{"compound": "CaAu2Ga2", "space_group": "I4/mmm", "method": "r²SCAN", "resistivity × MFP, worst axis [×10⁻¹⁶ Ω m²]": 11.8}
{"compound": "CaLa2Sn9", "space_group": "P4/mmm", "method": "r²SCAN", "resistivity × MFP, worst axis [×10⁻¹⁶ Ω m²]": 12.6}
{"compound": "BaMgAu4Sn2", "space_group": "R-3m", "method": "r²SCAN", "resistivity × MFP, worst axis [×10⁻¹⁶ Ω m²]": 41.9}
{"compound": "CaY2AgAu2Al3", "space_group": "Amm2", "method": "r²SCAN", "resistivity × MFP, worst axis [×10⁻¹⁶ Ω m²]": 21.0}
{"compound": "Y3Mg3PtZn2", "space_group": "P-62m", "method": "r²SCAN", "resistivity × MFP, worst axis [×10⁻¹⁶ Ω m²]": 22.9}
{"compound": "MnIrSe4", "space_group": "P2/m", "method": "r²SCAN+rVV10", "resistivity × MFP, worst axis [×10⁻¹⁶ Ω m²]": 42.8}
{"compound": "ZrIrGa", "space_group": "Pnma", "method": "r²SCAN", "resistivity × MFP, worst axis [×10⁻¹⁶ Ω m²]": 23.4}
{"compound": "La3Pd5Al6", "space_group": "Pmmn", "method": "r²SCAN", "resistivity × MFP, worst axis [×10⁻¹⁶ Ω m²]": 68.3}
{"compound": "Ba2PtCuZn6", "space_group": "R-3m", "method": "r²SCAN", "resistivity × MFP, worst axis [×10⁻¹⁶ Ω m²]": 24.2}
{"compound": "CaNi8In3", "space_group": "R3m", "method": "r²SCAN", "resistivity × MFP, worst axis [×10⁻¹⁶ Ω m²]": 51.5}
{"compound": "AlTiN2", "space_group": "P4/mmm", "method": "r²SCAN", "resistivity × MFP, worst axis [×10⁻¹⁶ Ω m²]": 10.4}
{"compound": "V12MoSi3", "space_group": "Pmmm", "method": "r²SCAN", "resistivity × MFP, worst axis [×10⁻¹⁶ Ω m²]": 20.7}
{"compound": "CeRhGe", "space_group": "Pnma", "method": "r²SCAN", "resistivity × MFP, worst axis [×10⁻¹⁶ Ω m²]": 23.5, "current spin polarization [%]": -56}
{"compound": "Y6NiPt", "space_group": "Pmc21", "method": "r²SCAN", "resistivity × MFP, worst axis [×10⁻¹⁶ Ω m²]": 50.1, "current spin polarization [%]": -7}
{"compound": "MoFe11C4", "space_group": "P1", "method": "r²SCAN", "resistivity × MFP, worst axis [×10⁻¹⁶ Ω m²]": 28.7, "current spin polarization [%]": 15}
{"compound": "RhGaAl2", "space_group": "Cmcm", "method": "r²SCAN", "resistivity × MFP, worst axis [×10⁻¹⁶ Ω m²]": 20.5}
{"compound": "Sc3Ir2Pt", "space_group": "P4/mmm", "method": "r²SCAN", "resistivity × MFP, worst axis [×10⁻¹⁶ Ω m²]": 19.8}
{"compound": "TaRh4Pt2", "space_group": "P1", "method": "r²SCAN", "resistivity × MFP, worst axis [×10⁻¹⁶ Ω m²]": 23.2}
{"compound": "ZrZn", "space_group": "Pnma", "method": "r²SCAN", "resistivity × MFP, worst axis [×10⁻¹⁶ Ω m²]": 27.4}
{"compound": "Mg2PdAl3", "space_group": "R-3m", "method": "r²SCAN", "resistivity × MFP, worst axis [×10⁻¹⁶ Ω m²]": 17.2}
{"compound": "Ni5Pd5Pt2", "space_group": "C2/m", "method": "r²SCAN", "resistivity × MFP, worst axis [×10⁻¹⁶ Ω m²]": 9.63, "current spin polarization [%]": 41}
{"compound": "ZrTa5", "space_group": "Cmmm", "method": "r²SCAN", "resistivity × MFP, worst axis [×10⁻¹⁶ Ω m²]": 7.09}
{"compound": "La2Pt", "space_group": "C2/m", "method": "r²SCAN", "resistivity × MFP, worst axis [×10⁻¹⁶ Ω m²]": 30.9, "current spin polarization [%]": -6}
{"compound": "Sc2GaC", "space_group": "C2/c", "method": "r²SCAN", "resistivity × MFP, worst axis [×10⁻¹⁶ Ω m²]": 216}